We ran transition-state theory with Eckart tunneling on PW6B95-D3(BJ)//ωB97X-D3(BJ) on the vapor-phase ligand metathesis of Si(CH₃)₄ with GeH₄ giving SiH(CH₃)₃ and GeH₃CH₃ (remark: not checked against measurements) and found that its log₁₀ of the second-order rate constant (cm³ molecule⁻¹ s⁻¹) in the infinite-pressure limit at 100 °C is -59.2, its log₁₀ of the second-order rate constant (cm³ molecule⁻¹ s⁻¹) in the infinite-pressure limit at 200 °C is -49.4, its log₁₀ of the second-order rate constant (cm³ molecule⁻¹ s⁻¹) in the infinite-pressure limit at 300 °C is -43.0 and its log₁₀ of the second-order rate constant (cm³ molecule⁻¹ s⁻¹) in the infinite-pressure limit at 400 °C is -38.5.
We ran transition-state theory with Eckart tunneling on ωB97M-V//ωB97X-D3(BJ) on Cl + Nb(CH₃)₃Cl₂ → HCl + Nb(CH₂)(CH₃)₂Cl₂ (abstraction, gas phase) (remark: not checked against measurements) and found that its log₁₀ of the second-order rate constant (cm³ molecule⁻¹ s⁻¹) in the infinite-pressure limit at 100 °C is -10.2, its log₁₀ of the second-order rate constant (cm³ molecule⁻¹ s⁻¹) in the infinite-pressure limit at 200 °C is -10.4, its log₁₀ of the second-order rate constant (cm³ molecule⁻¹ s⁻¹) in the infinite-pressure limit at 300 °C is -10.5 and its log₁₀ of the second-order rate constant (cm³ molecule⁻¹ s⁻¹) in the infinite-pressure limit at 400 °C is -10.6.
We ran transition-state theory with Eckart tunneling on PW6B95-D3(BJ)//ωB97X-D3(BJ) on the gas-phase reaction Ru(C2H5)Cp(CO)2 + cyclo[OSiH2OSiH2OSiH2OSiH2] → Ru(OSiH2OSiH2OSiH2OSiH2CH2CH3)Cp(CO)2 (second reactant: a molecular model of a siloxane ring of four Si; surface modeled: silica) (remark: not checked against measurements) and found that its log₁₀ of the second-order rate constant (cm³ molecule⁻¹ s⁻¹) in the infinite-pressure limit at 100 °C is -47.5, its log₁₀ of the second-order rate constant (cm³ molecule⁻¹ s⁻¹) in the infinite-pressure limit at 200 °C is -41.1, its log₁₀ of the second-order rate constant (cm³ molecule⁻¹ s⁻¹) in the infinite-pressure limit at 300 °C is -36.8 and its log₁₀ of the second-order rate constant (cm³ molecule⁻¹ s⁻¹) in the infinite-pressure limit at 400 °C is -33.8.
When the vapor-phase ligand metathesis of Mo(C₂H₅)Cl₃ with Zn(C₂H₅)₂ giving Mo(C₂H₅)₂Cl₂ and Zn(C₂H₅)Cl is calculated with transition-state theory with Eckart tunneling on ωB97M-V//ωB97X-D3(BJ) (remark: not checked against measurements; overstated, as the saddle lies below the reactants), the log₁₀ of the second-order rate constant (cm³ molecule⁻¹ s⁻¹) in the infinite-pressure limit at 100 °C is -16.8, the log₁₀ of the second-order rate constant (cm³ molecule⁻¹ s⁻¹) in the infinite-pressure limit at 200 °C is -16.8, the log₁₀ of the second-order rate constant (cm³ molecule⁻¹ s⁻¹) in the infinite-pressure limit at 300 °C is -16.7 and the log₁₀ of the second-order rate constant (cm³ molecule⁻¹ s⁻¹) in the infinite-pressure limit at 400 °C is -16.7.
We ran transition-state theory with Eckart tunneling on PBE0-D3(BJ)//ωB97X-D3(BJ) on the reaction of IrF₆ with H₂O₂ to form Ir(OOH)F₅ and HF in the gas phase (remark: the same calculation in ωB97M-V missed its lab check on rates; needs a change of spin, so may be far slower; overstated, as the saddle lies below the reactants; strong spin-orbit coupling is left out) and found that its log10 of the second-order rate constant (cm^3 molecule^-1 s^-1) for the S = 3/2 pathway at 100 °C in the infinite-pressure limit is -15.1, its log10 of the second-order rate constant (cm^3 molecule^-1 s^-1) for the S = 3/2 pathway at 200 °C in the infinite-pressure limit is -14.4, its log10 of the second-order rate constant (cm^3 molecule^-1 s^-1) for the S = 3/2 pathway at 300 °C in the infinite-pressure limit is -14.0 and its log10 of the second-order rate constant (cm^3 molecule^-1 s^-1) for the S = 3/2 pathway at 400 °C in the infinite-pressure limit is -13.7.
When the reaction of NbH₂F₃ with H₂ to form NbH₃F₂ and HF in the gas phase is calculated with transition-state theory with Eckart tunneling on PBE0-D3(BJ)//ωB97X-D3(BJ) (remark: the same calculation in ωB97M-V missed its lab check on rates), the log₁₀ of the second-order rate constant (cm³ molecule⁻¹ s⁻¹) in the infinite-pressure limit at 100 °C is -27.7, the log₁₀ of the second-order rate constant (cm³ molecule⁻¹ s⁻¹) in the infinite-pressure limit at 200 °C is -24.3, the log₁₀ of the second-order rate constant (cm³ molecule⁻¹ s⁻¹) in the infinite-pressure limit at 300 °C is -22.2 and the log₁₀ of the second-order rate constant (cm³ molecule⁻¹ s⁻¹) in the infinite-pressure limit at 400 °C is -20.6.
We ran transition-state theory with Eckart tunneling on ωB97M-V//ωB97X-D3(BJ) on the gas-phase protolysis Ti(CH3)2Cp2 + HI → Ti(CH3)Cp2I + CH4 (remark: this method missed its lab check on rates) and found that its log₁₀ of the second-order rate constant (cm³ molecule⁻¹ s⁻¹) in the infinite-pressure limit at 100 °C is -16.7, its log₁₀ of the second-order rate constant (cm³ molecule⁻¹ s⁻¹) in the infinite-pressure limit at 200 °C is -16.2, its log₁₀ of the second-order rate constant (cm³ molecule⁻¹ s⁻¹) in the infinite-pressure limit at 300 °C is -15.9 and its log₁₀ of the second-order rate constant (cm³ molecule⁻¹ s⁻¹) in the infinite-pressure limit at 400 °C is -15.7.
When the gas-phase insertion TaH3Cp2 + SiF2 → TaH2(SiHF2)Cp2 is calculated with transition-state theory with Eckart tunneling on ωB97M-V//ωB97X-D3(BJ) (remark: this method missed its lab check on rates; overstated, as the saddle lies below the reactants; may be far slower at low pressure), the log₁₀ of the second-order rate constant (cm³ molecule⁻¹ s⁻¹) in the infinite-pressure limit at 100 °C is -14.1, the log₁₀ of the second-order rate constant (cm³ molecule⁻¹ s⁻¹) in the infinite-pressure limit at 200 °C is -14.3, the log₁₀ of the second-order rate constant (cm³ molecule⁻¹ s⁻¹) in the infinite-pressure limit at 300 °C is -14.4 and the log₁₀ of the second-order rate constant (cm³ molecule⁻¹ s⁻¹) in the infinite-pressure limit at 400 °C is -14.5.
We ran transition-state theory with Eckart tunneling on CCSD(T)//ωB97X-D3(BJ) on the insertion reaction SiCl₄ + SiHCl → SiHCl₂SiCl₃ in the gas phase (remark: the same calculation in ωB97M-V missed its lab check on rates; may be far slower at low pressure) and found that its log₁₀ of the second-order rate constant (cm³ molecule⁻¹ s⁻¹) in the infinite-pressure limit at 100 °C is -18.1, its log₁₀ of the second-order rate constant (cm³ molecule⁻¹ s⁻¹) in the infinite-pressure limit at 200 °C is -17.2, its log₁₀ of the second-order rate constant (cm³ molecule⁻¹ s⁻¹) in the infinite-pressure limit at 300 °C is -16.6 and its log₁₀ of the second-order rate constant (cm³ molecule⁻¹ s⁻¹) in the infinite-pressure limit at 400 °C is -16.2.
When the gas-phase reaction Cu[MeC(NMe)2] + Cl → Cu(CH₃NC(CH₃)NCH₂) + HCl (Me-amd: N,N'-dimethylacetamidinate) is calculated with transition-state theory with Eckart tunneling on PW6B95-D3(BJ)//ωB97X-D3(BJ) (remark: not checked against measurements; in ωB97M-V at 300 °C it's limited by collisions, so only an upper bound; overstated, as the saddle lies below the reactants; the pair may be trapped as a complex), the log₁₀ of the second-order rate constant (cm³ molecule⁻¹ s⁻¹) in the infinite-pressure limit at 100 °C is -9.4, the log₁₀ of the second-order rate constant (cm³ molecule⁻¹ s⁻¹) in the infinite-pressure limit at 200 °C is -9.3, the log₁₀ of the second-order rate constant (cm³ molecule⁻¹ s⁻¹) in the infinite-pressure limit at 300 °C is -9.3 and the log₁₀ of the second-order rate constant (cm³ molecule⁻¹ s⁻¹) in the infinite-pressure limit at 400 °C is -9.3.
We ran transition-state theory with Eckart tunneling on PBE0-D3(BJ)//ωB97X-D3(BJ) on the bimolecular oxidative-addition reaction between Rh(CH₂CHCH₂)(CO)₂(g) and CH₄(g) producing RhH(CH₂CHCH₂)(CH₃)(CO)₂(g) (remark: the same calculation in ωB97M-V missed its lab check on rates; may be far slower at low pressure) and found that its log₁₀ of the second-order rate constant (cm³ molecule⁻¹ s⁻¹) in the infinite-pressure limit at 100 °C is -35.1, its log₁₀ of the second-order rate constant (cm³ molecule⁻¹ s⁻¹) in the infinite-pressure limit at 200 °C is -30.4, its log₁₀ of the second-order rate constant (cm³ molecule⁻¹ s⁻¹) in the infinite-pressure limit at 300 °C is -27.3 and its log₁₀ of the second-order rate constant (cm³ molecule⁻¹ s⁻¹) in the infinite-pressure limit at 400 °C is -25.1.
We ran transition-state theory with Eckart tunneling on ωB97M-V//ωB97X-D3(BJ) (ωB97X-V for some structures) on the reaction of MoH₂(O)Cl₂ with H₂ to form MoH₃(O)Cl and HCl in the gas phase (remark: this method missed its lab check on rates) and found that its log₁₀ of the second-order rate constant (cm³ molecule⁻¹ s⁻¹) in the infinite-pressure limit at 100 °C is -31.2, its log₁₀ of the second-order rate constant (cm³ molecule⁻¹ s⁻¹) in the infinite-pressure limit at 200 °C is -27.2, its log₁₀ of the second-order rate constant (cm³ molecule⁻¹ s⁻¹) in the infinite-pressure limit at 300 °C is -24.6 and its log₁₀ of the second-order rate constant (cm³ molecule⁻¹ s⁻¹) in the infinite-pressure limit at 400 °C is -22.7.
We ran transition-state theory with Eckart tunneling on PBE0-D3(BJ)//ωB97X-D3(BJ) on the bimolecular oxidative-addition reaction between IrCl(CO)₂(g) and CH₄(g) producing IrH(CH₃)Cl(CO)₂(g) (remark: the same calculation in ωB97M-V missed its lab check on rates; may be far slower at low pressure) and found that its log₁₀ of the second-order rate constant (cm³ molecule⁻¹ s⁻¹) in the infinite-pressure limit at 100 °C is -18.0, its log₁₀ of the second-order rate constant (cm³ molecule⁻¹ s⁻¹) in the infinite-pressure limit at 200 °C is -16.9, its log₁₀ of the second-order rate constant (cm³ molecule⁻¹ s⁻¹) in the infinite-pressure limit at 300 °C is -16.1 and its log₁₀ of the second-order rate constant (cm³ molecule⁻¹ s⁻¹) in the infinite-pressure limit at 400 °C is -15.5.
We ran transition-state theory with Eckart tunneling on r2SCAN-D4//ωB97X-D3(BJ) on the gas-phase oxygen transfer Rh(hfac)(CO) + N2O → RhO(hfac)(CO) + N2 (hfac: hexafluoroacetylacetonate) (remark: the same calculation in ωB97M-V missed its lab check on rates; needs a change of spin, so may be far slower; a far lower saddle may exist) and found that its log10 of the singlet-channel high-pressure limiting rate coefficient in cm³ molecule⁻¹ s⁻¹ at 100 °C is -16.9, its log10 of the singlet-channel high-pressure limiting rate coefficient in cm³ molecule⁻¹ s⁻¹ at 200 °C is -16.1, its log10 of the singlet-channel high-pressure limiting rate coefficient in cm³ molecule⁻¹ s⁻¹ at 300 °C is -15.6 and its log10 of the singlet-channel high-pressure limiting rate coefficient in cm³ molecule⁻¹ s⁻¹ at 400 °C is -15.2.
When the SiH(CH₃)₃ + SiH₃N(CH₃)₂ → SiH(CH₃)₂(N(CH₃)₂) + SiH₃CH₃ ligand-transfer reaction in the gas phase is calculated with transition-state theory with Eckart tunneling on PBE0-D3(BJ)//ωB97X-D3(BJ) (remark: not checked against measurements), the log₁₀ of the second-order rate constant (cm³ molecule⁻¹ s⁻¹) in the infinite-pressure limit at 100 °C is -42.6, the log₁₀ of the second-order rate constant (cm³ molecule⁻¹ s⁻¹) in the infinite-pressure limit at 200 °C is -37.1, the log₁₀ of the second-order rate constant (cm³ molecule⁻¹ s⁻¹) in the infinite-pressure limit at 300 °C is -33.5 and the log₁₀ of the second-order rate constant (cm³ molecule⁻¹ s⁻¹) in the infinite-pressure limit at 400 °C is -30.9.
When the vapor-phase ligand metathesis of PtF₆ with SiH₂Cl₂ giving PtClF₅ and SiH₂ClF is calculated with transition-state theory with Eckart tunneling on PW6B95-D3(BJ)//ωB97X-D3(BJ) (remark: not checked against measurements; in ωB97M-V at 300 °C it's limited by collisions, so only an upper bound; a lower saddle may exist; overstated, as the saddle lies below the reactants; strong spin-orbit coupling is left out), the log₁₀ of the second-order rate constant (cm³ molecule⁻¹ s⁻¹) in the infinite-pressure limit at 100 °C is -9.6, the log₁₀ of the second-order rate constant (cm³ molecule⁻¹ s⁻¹) in the infinite-pressure limit at 200 °C is -9.5, the log₁₀ of the second-order rate constant (cm³ molecule⁻¹ s⁻¹) in the infinite-pressure limit at 300 °C is -9.5 and the log₁₀ of the second-order rate constant (cm³ molecule⁻¹ s⁻¹) in the infinite-pressure limit at 400 °C is -9.7.
When the gas-phase abstraction Rh(MeCp)(chd) + Br → Rh(cyclo[C(CH2)CHCHCHCH])(chd) + HBr (chd: 1,3-cyclohexadiene) is calculated with transition-state theory with Eckart tunneling on PBE0-D3(BJ)//ωB97X-D3(BJ) (remark: not checked against measurements), the log₁₀ of the second-order rate constant (cm³ molecule⁻¹ s⁻¹) in the infinite-pressure limit at 100 °C is -10.1, the log₁₀ of the second-order rate constant (cm³ molecule⁻¹ s⁻¹) in the infinite-pressure limit at 200 °C is -10.4, the log₁₀ of the second-order rate constant (cm³ molecule⁻¹ s⁻¹) in the infinite-pressure limit at 300 °C is -10.8 and the log₁₀ of the second-order rate constant (cm³ molecule⁻¹ s⁻¹) in the infinite-pressure limit at 400 °C is -11.1.
We ran transition-state theory with Eckart tunneling on CCSD(T)//ωB97X-D3(BJ) on the bimolecular oxidative-addition reaction between Ru(CO)₄(g) and H₂S(g) producing RuH(SH)(CO)₄(g) (remark: the same calculation in ωB97M-V missed its lab check on rates; overstated, as the saddle lies below the reactants; may be far slower at low pressure; its basis overbinds saddles with such heavy atoms, so the barrier is probably too low) and found that its log₁₀ of the second-order rate constant (cm³ molecule⁻¹ s⁻¹) in the infinite-pressure limit at 100 °C is -10.0, its log₁₀ of the second-order rate constant (cm³ molecule⁻¹ s⁻¹) in the infinite-pressure limit at 200 °C is -10.6, its log₁₀ of the second-order rate constant (cm³ molecule⁻¹ s⁻¹) in the infinite-pressure limit at 300 °C is -11.1 and its log₁₀ of the second-order rate constant (cm³ molecule⁻¹ s⁻¹) in the infinite-pressure limit at 400 °C is -11.3.
We ran transition-state theory with Eckart tunneling on PW6B95-D3(BJ)//ωB97X-D3(BJ) on the protolytic ligand substitution of NbBr₅(g) with CH₃CH(CH₃)OH(g) that produces Nb(CH₃CH(CH₃)O)Br₄(g) and releases HBr(g) (remark: the same calculation in ωB97M-V missed its lab check on rates; overstated, as the saddle lies below the reactants) and found that its log₁₀ of the second-order rate constant (cm³ molecule⁻¹ s⁻¹) in the infinite-pressure limit at 100 °C is -15.1, its log₁₀ of the second-order rate constant (cm³ molecule⁻¹ s⁻¹) in the infinite-pressure limit at 200 °C is -15.2, its log₁₀ of the second-order rate constant (cm³ molecule⁻¹ s⁻¹) in the infinite-pressure limit at 300 °C is -15.3 and its log₁₀ of the second-order rate constant (cm³ molecule⁻¹ s⁻¹) in the infinite-pressure limit at 400 °C is -15.3.
When the gas-phase protolysis Ta(CH3)3Cl2 + HBr → Ta(CH3)2BrCl2 + CH4 is calculated with transition-state theory with Eckart tunneling on r2SCAN-D4//ωB97X-D3(BJ) (remark: the same calculation in ωB97M-V missed its lab check on rates), the log₁₀ of the second-order rate constant (cm³ molecule⁻¹ s⁻¹) in the infinite-pressure limit at 100 °C is -16.3, the log₁₀ of the second-order rate constant (cm³ molecule⁻¹ s⁻¹) in the infinite-pressure limit at 200 °C is -15.7, the log₁₀ of the second-order rate constant (cm³ molecule⁻¹ s⁻¹) in the infinite-pressure limit at 300 °C is -15.3 and the log₁₀ of the second-order rate constant (cm³ molecule⁻¹ s⁻¹) in the infinite-pressure limit at 400 °C is -14.9.
When the reaction of WOF₂I₂ with HI to form WOFI₃ and HF in the gas phase is calculated with transition-state theory with Eckart tunneling on CCSD(T)//ωB97X-D3(BJ) (remark: the same calculation in ωB97M-V missed its lab check on rates; its basis overbinds saddles with such heavy atoms, so the barrier is probably too low), the log₁₀ of the second-order rate constant (cm³ molecule⁻¹ s⁻¹) in the infinite-pressure limit at 100 °C is -21.9, the log₁₀ of the second-order rate constant (cm³ molecule⁻¹ s⁻¹) in the infinite-pressure limit at 200 °C is -20.1, the log₁₀ of the second-order rate constant (cm³ molecule⁻¹ s⁻¹) in the infinite-pressure limit at 300 °C is -19.0 and the log₁₀ of the second-order rate constant (cm³ molecule⁻¹ s⁻¹) in the infinite-pressure limit at 400 °C is -18.1.
We ran transition-state theory with Eckart tunneling on PBE0-D3(BJ)//ωB97X-D3(BJ) on the gas-phase protolysis SiCl(CH3)3 + HBr → SiBr(CH3)3 + HCl (remark: the same calculation in ωB97M-V missed its lab check on rates) and found that its log₁₀ of the second-order rate constant (cm³ molecule⁻¹ s⁻¹) in the infinite-pressure limit at 100 °C is -31.8, its log₁₀ of the second-order rate constant (cm³ molecule⁻¹ s⁻¹) in the infinite-pressure limit at 200 °C is -27.8, its log₁₀ of the second-order rate constant (cm³ molecule⁻¹ s⁻¹) in the infinite-pressure limit at 300 °C is -25.2 and its log₁₀ of the second-order rate constant (cm³ molecule⁻¹ s⁻¹) in the infinite-pressure limit at 400 °C is -23.3.
We ran transition-state theory with Eckart tunneling on r2SCAN-D4//ωB97X-D3(BJ) on the gas-phase silylation MoOCl3 + Si2Cl6 → MoO(SiCl3)Cl2 + SiCl4 (remark: not checked against measurements) and found that its log₁₀ of the second-order rate constant (cm³ molecule⁻¹ s⁻¹) in the infinite-pressure limit at 100 °C is -41.1, its log₁₀ of the second-order rate constant (cm³ molecule⁻¹ s⁻¹) in the infinite-pressure limit at 200 °C is -35.9, its log₁₀ of the second-order rate constant (cm³ molecule⁻¹ s⁻¹) in the infinite-pressure limit at 300 °C is -32.4 and its log₁₀ of the second-order rate constant (cm³ molecule⁻¹ s⁻¹) in the infinite-pressure limit at 400 °C is -30.0.
We ran transition-state theory with Eckart tunneling on ωB97M-V//ωB97X-D3(BJ) on the gas-phase oxidative addition TaHCp2 + CH3OH → TaH2(CH3O)Cp2 (remark: this method missed its lab check on rates; needs a change of spin, so may be far slower; may be far slower at low pressure; a path in another spin may be far faster; strong spin-orbit coupling is left out) and found that its log10 of the singlet-channel high-pressure limiting rate coefficient in cm³ molecule⁻¹ s⁻¹ at 100 °C is -16.3, its log10 of the singlet-channel high-pressure limiting rate coefficient in cm³ molecule⁻¹ s⁻¹ at 200 °C is -16.1, its log10 of the singlet-channel high-pressure limiting rate coefficient in cm³ molecule⁻¹ s⁻¹ at 300 °C is -15.9 and its log10 of the singlet-channel high-pressure limiting rate coefficient in cm³ molecule⁻¹ s⁻¹ at 400 °C is -15.7.